Calculated properties

With r2SCAN+rVV10, we obtain for BaNOY (010) (Pca2₁) (8.4 Å thick film) an ionization potential of 2.08 eV.